Computed values

r2SCAN with HSE06 band edges gives a sulfur atom occupying an arsenic lattice site in MgAs2 [#98] (optimal growth conditions for forming the defect) an E_form (EF at midgap) of 1.86 eV.
r2SCAN with HSE06 band edges predicts that Sn on Bi's site in Bi2W2O9 [Pbcn] has a free-to-bound emission linewidth at room temperature (hole capture in charge state -1) of 0.62 eV.
r2SCAN with HSE06 band edges gives a chlorine atom occupying an oxygen lattice site in rhombohedral perovskite lanthanum gallate an E(0/+1) - E_VBM of 5.46 eV and an E_CBM - E(0/+1) of 0.01 eV.
r2SCAN gives the (111) surface of NdNiC2 [Amm2] (ending in C over C and Nd and, on the other side, ending in Ni over Nd) a mean E_surf of 1.34 J m-2 and a directionally averaged mean tensile surface stress f of 0.2 N/m.